First-principles data

With r²SCAN+rVV10, we obtain for a free-standing (001) film of 3 cation layers cut from tetragonal (P42/nmc) HfO2 (indexed on a 3.6 × 3.6 × 5.2 Å cell, bare, held to its symmetry) (remark: not checked against measurements; keeps its phase only while its symmetry is held) a mean d(M–O_2c) at the surface of 2.01 angstrom, an average Bader charge of surface O_2c of -1.26 e, a mean d(M–O_4c) at the surface of 2.24 angstrom and an average Bader charge of surface O_4c of -1.32 e.
Calculations on a freestanding (010)-oriented monoclinic ZrO$_2$ (P21/c) thin film with a thickness of 6 cation layers (in-plane cell optimized, areas taken as A$_0$ (as cut), no surface passivation) with r²SCAN+rVV10 (remark: not checked against measurements) yield a mean d(M–O_2c) at the surface of 1.98 angstrom, an average Bader charge of surface O_2c of -1.24 e, a mean d(M–O_4c) at the surface of 2.23 angstrom and an average Bader charge of surface O_4c of -1.38 e.
With r²SCAN+rVV10, we obtain for a vacuum-separated Hf$_{0.5}$Zr$_{0.5}$O$_2$ (100) slab containing 3 cation planes and constructed from the antipolar orthorhombic structure (space group Pbca) (bare slab with cations ordered in alternating Hf and Zr planes, Miller indices for a 10.0 × 5.2 × 5.1 Å cell) (remark: not checked against measurements; it may have no barrier to the lower form; only metastable) a mean d(M–O_2c) on the higher-E$_{vac}$ face of 1.96 angstrom, a mean net atomic charge from Bader analysis for oxygen bonded to 2 cations at the surface with the higher vacuum energy level of -1.21 e, a mean d(M–O_3c) on the higher-E$_{vac}$ face of 2.20 angstrom and a mean net atomic charge from Bader analysis for oxygen bonded to 3 cations at the surface with the higher vacuum energy level of -1.36 e.